Simulation summary

Hf/Ir(111) (single adatom) was studied in r2SCAN+rVV10, where its distance to the nearest Ir atom (at its lowest site) equals 2.48 Å, its height above the clean surface's outermost atom (at its lowest site) equals 1.92 Å, its Bader charge (at its lowest site) equals 1.47 e, its magnitude of its Hirshfeld spin moment (at its lowest site) equals 0.00 μB and its energy in the hcp hollow less that in the fcc hollow equals -0.268 eV.

Ge-Ge bond cleavage by F⁻ in the germanium cluster model GeH2(GeH3)-GeH3 in water (1 M etchant, no further explicit water, direct path not via an adduct) was studied in ωB97M-V/SMD//B3LYP-D4 (remark: this method missed its lab check; the change with temperature is unreliable; rough, as its top isn't a saddle; with so few waters the barrier may be far off; ωB97M-V's barriers for Ge and SiGe are far above those from measured etch rates), where its Gibbs energy barrier at 80 °C (largest rise from the reactants or any minimum reached first) equals 62.9 kJ/mol and its log10 of the Eyring rate per bond in s⁻¹ (80 °C, 1 mol/L of etchant) equals 3.6.

Within HSE06 ΔSCF, an N atom (bonded to 1 H at 1.01 Å and 2 Si at 1.72 to 1.73 Å; bonded to the added H; 0.4 Å into the amorphous Si3N4 from the interface) at interstitial H (charge 0; spin moment 1 μB; 0.3 Å into the Si from the interface) in a stack of Si3N4 film on the Si(001) substrate (remark: atoms' shifts narrowly missed their lab check; one small model of the interface; the mean of any spin-split line; the H stays a proton, with its electrons on the stack's own atoms) is found to have a core-level N 1s binding-energy shift (relative to the mean line inside the amorphous Si3N4 without the defect) of -0.21 eV.

Within PBEsol ΔSCF on r2SCAN+rVV10 geometries, a C atom (in a molecule with no bond to the surface; bonded to 3 C and Ru; one of 2 alike) of intact adsorbed tricarbonyl(2,3-dimethylbutadiene)ruthenium on amorphous Al2O3 surface at a coverage of 7.2 OH per nm² (surface coverage 0.90 nm⁻²) (remark: not checked against measurements; one small patch, and a learned potential made the glass; the surface is metastable, as it has a lower form) is found to have a core-level C 1s binding-energy shift (relative to C bonded to 3 C and Ru in gaseous Ru(dmbd)(CO)3) of -0.53 eV.

Within HSE06, the carbon-hafnium pair (CSi–HfSi) in quartz (SiO2) [#154] (charge +1, spin 1/2, about C1 symmetry, nucleus: O with 1 Si at 1.68 Å, with the most spin) is found to have an isotropic ¹⁷O hyperfine coupling a of -42.9 MHz, an axial ¹⁷O hyperfine coupling b (A∥ = a + 2b) of -134 MHz, a quadrupole coupling eQVzz/h of ¹⁷O of -15.4 MHz, a field-gradient asymmetry η of 0.50, a net spin on the atom (in its Voronoi cell) of 0.909 electrons and a net s spin on the atom (in its PAW sphere) of 0.012 electrons.

Ga on Hf's site next to a vacancy of O in HfZrO4 [Pc] (polar orthorhombic phase, Hf and Zr in alternate (001) planes, charge -2, spin 1/2, on the O site with 2 Hf and 1 Zr at a mean 2.11 Å, about C1 symmetry, nucleus: O with 2 Hf at 2.11 to 2.25 Å and 2 Zr at 2.16 to 2.20 Å, 2.2 Å from the atom with the most spin) was studied in PBEsol on HSE06 geometries, where its isotropic ¹⁷O hyperfine coupling a equals -4.92 MHz, its axial ¹⁷O hyperfine coupling b (A∥ = a + 2b) equals -4.78 MHz, its quadrupole coupling eQVzz/h of ¹⁷O equals 1.03 MHz and its net spin on the atom (in its Voronoi cell) equals 0.060 electrons.

gaseous SiCl(OMe)2 (name: chlorodimethoxosilicon) was studied in binary-encounter-Bethe (BEB) theory on Hartree-Fock orbitals with an ωB97M-V threshold (remark: this method missed its lab check), where its peak total electron-impact ionization cross section equals 13.9 Å².

Sc_Si in CoSi(100) (Co/Si-terminated, site depth 3.0 Å) was studied in RPBE on rescaled rev-vdW-DF2 geometries (remark: the same calculation in rev-vdW-DF2 missed its lab check on pure metals), where its segregation energy (from the like site 4.4 Å deep, negative if this site is favored) equals -0.09 eV.

Within HSE06, Mo on Al's site in wurtzite AlN [P63mc] (charge +2, spin 1/2, about Cs symmetry, nucleus: Al with 4 N at 1.86 to 1.96 Å, 3.08 Å from the atom with the most spin, mean of 2 alike) (remark: the isotropic part lacks core polarization) is found to have a principal ²⁷Al hyperfine value (smallest in size) of 20.9 MHz, a principal ²⁷Al hyperfine value (middle in size) of 21.4 MHz and a principal ²⁷Al hyperfine value (largest in size) of 26.5 MHz.

Within LAK on r2SCAN geometries, a Zn atom (neighbours O at 1.95, 2.01, 2.03 and 2.15 Å; nearest metal Zn at 2.73 Å; 5.11 Å from the defect) at an O vacancy holding one H (charge 0; as H on metal; the missing O was bonded to 2 Ga and 1 Zn; nearest metals Ga at 1.7 Å, Zn at 2.0 Å, Ga at 2.9 Å, Zn at 3.0 Å and Zn at 3.3 Å) in amorphous GaZnO_x (Ga/Zn = 1/5) (remark: a learned potential made the glass; it may ionize in a larger cell; this form is never the stable one in HSE06) is found to have a net s spin on the atom (in its PAW sphere) of 0.003 electrons, a net p spin on the atom (in its PAW sphere) of 0.002 electrons and a net d spin on the atom (in its PAW sphere) of 0.000 electrons.

N diffusion along the Σ5 (310)[001] symmetric tilt grain boundary in bcc W was studied in RPBE (remark: the same calculation in r2SCAN missed its lab check), where its migration barrier of the interstitial N (along [001]) equals 1.10 eV and its migration barrier of the interstitial N (along [1-30]) equals 1.38 eV.

A Ga atom (bonded to 4 O; 3.83 Å from the defect) at an O vacancy (charge +2; the missing O was bonded to 1 In, 1 Ga and 2 Zn; nearest metals Ga at 2.5 Å, In at 2.6 Å, Zn at 2.6 Å, Zn at 3.4 Å and Ga at 3.5 Å) in amorphous phase of In-Ga-Zn-O with 1:2:1 cation stoichiometry was studied in HSE06 on r2SCAN geometries (remark: such values missed their lab check; a learned potential made the glass; the sign means little, as η is near 1), where its quadrupole coupling C_Q of ⁷¹Ga equals -26.2 MHz.